DFT results

KCm(NH2)4 (C2/c) by r2SCAN => field gradient Vzz (K) 1.85 ×10²¹ V/m², field gradient's asymmetry (K) 0.56, quadrupole coupling size (K) 2.69 MHz, highest NQR line (K) 1.41 MHz
Rb4AgAuAs2 (#12) by r2SCAN+rVV10 => electron effective mass 0.40 electron masses
Y6UO12 (R-3) by r2SCAN => electrons per atom (filled shells, Y 4d) 1.2, band centre from the valence band top (filled shells, Y 4d) -2.11 eV, electrons per atom (filled shells, U 6d) 1.7, band centre from the valence band top (filled shells, U 6d) -3.38 eV, electrons per atom (filled shells, U 5f) 2.4, band centre from the valence band top (filled shells, U 5f) -1.92 eV
AcO(NO3) (#59) by r2SCAN => nearest neighbours (N–O) 1.23 Å, nearest neighbours (Ac–O) 2.49 Å
SrNiF4 (#140) by r2SCAN+U => site moments (Ni) 1.73 μB, site moments (F) 0.03 μB
Ag9Si2O8(NO3) (#1) by r2SCAN + spin-orbit coupling => valence spin splitting 3 meV, conduction spin splitting 0.00 meV
TiGaAl2 (#139) by r2SCAN => mean Bader charge (Ti) 1.05 e, mean Bader charge (Ga) -0.92 e, mean Bader charge (Al) -0.06 e
BaSrGa2Ge2 (#194) by r2SCAN => bulk modulus 48 GPa
C30H34Co2N4O8 (#2) by r2SCAN+rVV10 => distance to the next valence band of its spin 0.08 eV, distance to the valence top of the other spin 0.27 eV
La4Pd12Ag (#229) by r2SCAN => bulk modulus 117 GPa
LiBiSe2 (R-3m) by r2SCAN => electron effective mass 0.23 electron masses
NiCuZn5 (#123) by r2SCAN => interband ε2 (0.5 eV) 89, interband ε2 (0.75 eV) 33, interband ε2 (1 eV) 17, interband ε2 (1.25 eV) 9.9, interband ε2 (1.5 eV) 6.7, interband ε2 (2 eV) 8.0
Ca2ScRh4As3 (#115) by r2SCAN => mean Bader charge (Ca) 1.40 e, mean Bader charge (Sc) 1.51 e, mean Bader charge (Rh) -0.70 e, mean Bader charge (As) -0.51 e
Fe3Sb(PO4)4 (Pm) by r2SCAN+U => electrons per atom (filled shells, Fe 3d) 5.8, band centre from the Fermi level (filled shells, Fe 3d) -6.50 eV, electrons per atom (filled shells, Sb 5s) 1.4, band centre from the Fermi level (filled shells, Sb 5s) -7.87 eV, electrons per atom (filled shells, Sb 5p) 1.2, band centre from the Fermi level (filled shells, Sb 5p) -7.61 eV
KIn(C2O4)2·4H2O (I41/a) by HSE06 => calculated least direct gap 5.50 eV, calculated band gap with spin-orbit coupling 5.48 eV
K2CeW3O12 (#166) by r2SCAN shifted to the HSE06 gap => onset of direct absorption at 1 per μm 3.70 eV, calculated onset above band gap 0.35 eV, onset of direct absorption at 10 per μm 3.97 eV, direct absorption at 589 nm 0.00 per μm, efficiency of an ideal solar cell 0.5 μm thick by direct absorption 0.7 %
MnTiF6·6H2O (#148) by r2SCAN+U+rVV10 => shear modulus 7.5 GPa, Young's modulus 17.1 GPa, Poisson ratio 0.13, density 2.08 g/cm³, hydrostatic bulk modulus 7.7 GPa, universal anisotropy index 1.9; vs lab value: MnTiF6(H2O)6 (R-3m): density = 2.07 g/cm³ (pycnometry)
KBaVF6 (#156) by r2SCAN + spin-orbit coupling => orbital moments (spins along c, V) -0.024 μB, orbital moments (spins along a, V) -0.038 μB
TbHg (#221) by r2SCAN => states at Fermi level with spin-orbit coupling 0.81 per eV per atom
Tm(SeO3)F (P21/c) by r2SCAN => hole mass (at 12° from the normal to the ab plane) 1.4 m_e, hole mass (along b) 6.9 m_e, hole mass (at 12° from a) 10 m_e
BaPt2InGa (P4/nmm) by r2SCAN => nearest neighbours (Pt–Ga) 2.58 Å, nearest neighbours (Pt–In) 2.79 Å, nearest neighbours (Ba–Pt) 3.39 Å
C19H18O3 (P-1) by HSE06 => calculated band gap 4.03 eV
Ni2Ru3Rh6 (P-1) by r2SCAN => nearest neighbours (Ni–Rh) 2.60 Å, nearest neighbours (Ru–Ru) 2.60 Å, nearest neighbours (Ni–Ru) 2.62 Å
Ga3O3(AsO4) (#160) by r2SCAN => distance to the next valence band 0.00 eV